compound & symmetry & system & theory & remark & result \\
\hline
trigonal Sn2Zr2S7Se & P3m1, no. 156 & - & HSE06+D3(BJ) & - & onset of strong absorption (10 per μm) 2.390 eV; reflectance at 589 nm 29.71 %; refractive index at 589 nm 3.393; extinction coefficient at 589 nm 0.103; refractive index at 193 nm 2.701; extinction coefficient at 193 nm 2.124 \\
211 MAX phase Zr2AlC & - & - & vdW-DF3-opt1 & - & energy of formation -0.74 eV/atom \\
monoclinic TiWPt2Si2 & P21/m, no. 11 & - & PBEsol & - & energy of formation -0.71 eV/atom \\
rhombohedral BiVF6 & R-3, no. 148 & - & HSE06 & - & density 4.494 g/cm³; mean distance to the nearest neighbour 1.985 Å; mean distance from the V site to its 6 nearest neighbours 1.945 Å \\
hexagonal Ni6In2SnSb & P-6m2, no. 187 & - & r2SCAN-L & - & density of states within about 0.2 eV of the Fermi level 0.592 states/eV per atom \\
trigonal BaSrZn2Sn2 & P-3m1, no. 164 & (0001) biaxial strain, ε = -1.6% & r2SCAN & - & volume 29.4 Å³/atom \\
Pt4In3Ge & I4/mmm & - & r2SCAN & without LO-TO splitting & top optical phonon 176 cm-1 \\
tetragonal Mn2FeGaN & P4/mmm, no. 123 & - & TPSS & doubtful: it includes the strain energy of another functional's geometry & energy of formation -0.18 eV/atom \\
cubic Sc3Tl & Pm-3m, no. 221 & - & MACE-MPA-0 (machine-learned potential) & - & lowest optical phonon at the zone centre (negative if imaginary) 100.4 cm⁻¹ \\
orthorhombic Cr4CoNiB4 & Pmmm, no. 47 & (100) biaxial strain, ε = +2% & r2SCAN & - & volume 8.8 Å³/atom \\
Zr4AlIn & Pmma & - & PBEsol & - & volume 20.8 Å³/atom \\
triclinic C26H34N4 & P-1, no. 2 & - & HSE06+D3 & - & calculated band gap 2.47 eV \\
cubic ThRhP & F-43m, no. 216 & - & MACE-MPA-0 (machine-learned potential) & doubtful: the cell is unstable against strain in DFT & elastic constant C11 190.4 GPa; elastic constant C12 132.6 GPa; elastic constant C44 -16.41 GPa \\
monoclinic Zr4VCrN6 & C2/m, no. 12 & - & MACE-MPA-0 (machine-learned potential) & without LO-TO splitting & top optical phonon 866 cm-1 \\
LiNbO3-type ZnGeO3 & R3c, no. 161 & - & optB86b-vdW & - & hole mass (harmonic mean over directions) 2.452 m_e \\
tetragonal K2NaGeOF5 & I4mm, no. 107 & - & MACE-MPA-0+D3(BJ) (machine-learned potential) & - & volume 14.4 Å³/atom \\